[rev-vdW-DF2] MgO(111) surface carrying 13.1 bridging OH groups per nm², band of the O-H stretch of weakly hydrogen-bonded OH bonded to Hf and three Mg (the lower in wavenumber of 2 such; one mode per cell) at the reacting site after the step O-H* + Hf(NMe2)4 → O-Hf(NMe2)3* + HNMe2, A_cell = 0.9 nm² (remark: the product may have lower forms): average length of the stretching bonds = 0.976 angstrom
[r2SCAN-D4//ωB97X-D3(BJ)] gas-phase EI fragmentation Sc(OAc)₃ + e⁻ → [OAc]⁺ (rearrangement ion) + Sc(OAc)₂ + 2e⁻ (remark: not checked against measurements): thermochemical reaction threshold ΔE(0 K) = 13.48 eV
[r2SCAN+rVV10] Lu-doped antipolar orthorhombic Pbca Hf₀.₅Zr₀.₅O₂ with 6.25% Lu on the cation sites and 1.56% charge-compensating O vacancies on the O sites, -2% biaxial strain relative to the polar phase's (001) plane, lowest-energy orientation for this phase, one Hf₁₅Zr₁₅Lu₂O₆₃ SQS cell: ECN of Lu = 6.4, average bond length of Lu = 2.217 angstrom, ECN of Hf = 6.8, average bond length of Hf = 2.132 angstrom, ECN of Zr = 6.7, average bond length of Zr = 2.145 angstrom
[RPBE//rev-vdW-DF2] reaction Ni(tmeda)Cl* → Ni(tmeda)* + Cl* on Ni/Si-terminated NiSi(010) (axes b < a < c), tmeda: tetramethylethylenediamine (remark: this method puts whole depositions too far uphill; may include a sideways shift of the top layer, which this method favours): ΔE_rxn (species adsorbed separately) = -0.34 eV
[HSE06 on r2SCAN geometries] non-crystalline In–Ga–Zn oxide with [In]:[Ga]:[Zn] = 3:1:2, O atom (bonded to 2 In and 1 Ga; 1.66 Å from the defect) at interstitial H (charge -1; as a hydroxyl; nearest metals Ga at 2.3 Å, Zn at 2.6 Å, In at 2.7 Å, Ga at 2.8 Å and In at 2.8 Å) (remark: such values missed their lab check; a learned potential made the glass; it may ionize in a larger cell; metals trap two of the electrons, and in HSE06 such forms are almost never as stable as charge +1): oxygen-17 quadrupolar coupling C_Q = 3.78 MHz
[r2SCAN+rVV10] freestanding (111)-oriented HfO₂ thin film 5 cation layers thick, cut from the ferroelectric orthorhombic Pca2_1 phase, [001] polar axis, oxygen replaced with nitrogen on the positive face and with fluorine on the negative, 1 per face per 45 Å² cell (remark: not checked against measurements): energy change from the bare film (per pair of charges put on the faces, taking up HF and NH3 and giving off H2O, negative if favorable) = -0.057 eV, vacuum level difference between the polar faces (positive minus negative) = -0.30 eV, ionization potential change ΔI compared with the bare slab (bulk valence band top to vacuum level, both faces averaged) = -0.29 eV
[LAK on r2SCAN geometries] amorphous In-Ga mixed oxide with a molar In-to-Ga ratio of 1:5, Ga atom (neighbours O at 1.84, 1.85 and 1.88 Å; H at 1.66 Å; nearest metal Ga at 3.10 Å; 1.66 Å from the defect) at an O vacancy holding one H (charge +1; as H on metal; the missing O was bonded to 3 Ga; nearest metals Ga at 1.7 Å, Ga at 2.1 Å, Ga at 2.2 Å, Ga at 3.4 Å and Ga at 3.6 Å) (remark: such values missed their lab check; a learned potential made the glass; the structure isn't a minimum in HSE06): ⁷¹Ga QCC (C_Q) = -16.2 MHz, asymmetry parameter of the nuclear quadrupole interaction = 0.68
[rev-vdW-DF2] SiH₃ adsorbed on (100)-oriented, Co/Si-terminated CoSi after prior adsorption of 3.4 CO per nm², lateral cell area: 1.17 nm² (remark: this method missed its lab check on clean surfaces): formation energy w.r.t. SiH₄(g) + H₂(g) = -1.31 eV, weakening of adsorption relative to the clean surface (positive if weaker) = -0.11 eV
[r2SCAN] amorphous In-Zn mixed oxide with a molar In-to-Zn ratio of 1:3, Zn atom (bonded to 4 O; 2.87 Å from the defect) (the lower in shift of 2 such) at an O vacancy (charge +2; the missing O was bonded to 2 In and 2 Zn; nearest metals In at 2.4 Å, In at 2.5 Å, Zn at 2.5 Å, Zn at 2.9 Å and Zn at 2.9 Å) (remark: not checked against measurements; a learned potential made the glass; without the cell's charged background, about 0.2 eV higher per unit of positive charge; with the core hole its sign may differ): initial-state contribution to the Zn 1s binding energy shift from the average over Zn atoms in the defect-free film = -0.07 eV, change in the atom's initial-state Zn 1s binding energy on introducing the defect = 0.03 eV
[binary-encounter-Bethe (BEB) theory on G0W0 levels//ωB97X-D3(BJ)] gaseous HfCp2Me2, name: bis(cyclopentadienyl)dimethylhafnium (remark: not checked against measurements): total cross section for ionization by electron impact at 10 eV = 1.04 Å², total cross section for ionization by electron impact at 12 eV = 3.15 Å², total cross section for ionization by electron impact at 15 eV = 7.48 Å², total cross section for ionization by electron impact at 20 eV = 15.4 Å², total cross section for ionization by electron impact at 30 eV = 26.6 Å², total cross section for ionization by electron impact at 50 eV = 35.0 Å²
[PBEsol on HSE06 geometries] α-Al2O3 [R-3c], Ga on Al's site next to interstitial O, charge +1, spin 1/2, about C1 symmetry, nucleus: Al with 6 O at 1.80 to 2.03 Å, 2.77 Å from the atom with the most spin: ²⁷Al CQ = 4.54 MHz, spin density integrated over the atom's Voronoi cell = 0.001 electrons
[HSE06 on r2SCAN geometries] non-crystalline In–Ga–Zn oxide with [In]:[Ga]:[Zn] = 1:3:6, In atom (neighbours O at 2.08, 2.10 and 2.14 Å; nearest metal Zn at 2.96 Å; 3.41 Å from the defect) with the most spin in its sphere at an O vacancy holding one H (charge 0; as H on metal; the missing O was bonded to 4 Zn; nearest metals Zn at 1.8 Å, Zn at 2.2 Å, Zn at 2.8 Å, Zn at 2.9 Å and In at 3.4 Å) (remark: not checked against measurements; a learned potential made the glass; it may ionize in a larger cell; this method's Ga and In couplings were 30 to 70% too small in two measured radicals; the isotropic part lacks core polarization; this form is never the stable one in HSE06): ¹¹⁵In isotropic hyperfine coupling constant = 7011 MHz, smallest-magnitude principal value of the ¹¹⁵In hyperfine tensor = 6942 MHz, ¹¹⁵In A-tensor principal value (middle by absolute value) = 6947 MHz, principal ¹¹⁵In hyperfine coupling constant of greatest magnitude = 7142 MHz
[r2SCAN+rVV10//rev-vdW-DF2] reaction Rh(CH2CHCHCH2)(Cp)* → Rh(cyclo[CCHCHCHCH])(CH2CHCHCH2)* + H* on Rh(211) precovered with 7.3 CO per nm², lateral cell area: 1.78 nm² (remark: the same calculation in rev-vdW-DF2 missed its lab check on clean surfaces' barriers; the slab's lower magnetic state isn't used; it binds differently on the clean surface): transition-state energy relative to that on the clean surface, both referenced to the gas phase = 1.57 eV
[r2SCAN on r2SCAN+rVV10 geometries] adsorbate-free Co (0001) facet, surface Co atom (bonded to 2 H and 9 Co; 0.1 Å above the adsorbate-free surface's top heavy atom) beside the adsorbed product of the step H2 → H* + H* (H2 dissociates at a bond to H), adsorbed at a surface density of 1.19 × 10¹⁴ per cm² (remark: the product may have lower forms): Bader atomic charge q(Co) in the electronic ground state = 0.15 e, final-state partial charge on Co from Bader analysis, including the charge of the core hole = 0.02 e, ground-state local spin moment of Co = 1.77 μB, site-resolved Co spin moment after core-hole creation = 0.37 μB
[HSE06] 4H-SiC [P63mc], B on C's site next to Si on C's site, in its lowest form at each charge (remark: not checked against measurements): donor level (+/0) above Ev = 1.07 eV, pressure coefficient of ε(+1/0) − EV = 14 meV/GPa, d(EC − ET)/dp, +1/0 level = -12 meV/GPa
[r2SCAN+rVV10] Ni(001)/Hf₀.₅Zr₀.₅O₂(100)/Ni(001) heterostructure in short circuit with Hf₀.₅Zr₀.₅O₂ in the P42/nmc phase, 8 cation planes thick, ordered alloy, clamped to the polar phase's lattice, pseudocubic indices, fourfold axis in the plane along the polar phase's long axis, fcc Ni strained to fit the film, abrupt single-domain model (remark: not checked against measurements): principal strain ε_min of the electrode constrained to the film lattice (negative if compressive) = -3.2 %, major principal strain imposed on the electrode to fit the film (positive in tension) = 0.8 %